Computed values

SCAN run on Rb2CuBiCl6 [P4/mmm] (remark: doubtful) finished: D(E) averaged from about 0.2 eV below to about 0.2 eV above E_F = 0.176 states/eV per atom
PBE+D3(BJ) run on ZnSnN2 (zinc tin nitride) [R3m, No. 160], +2.25% (11-20) biaxial strain, out-of-plane dimension fixed finished: E_strained − E_unstrained = 12.38 meV atom⁻¹, average in-plane normal stress (+ tensile, − compressive) = 6.006 GPa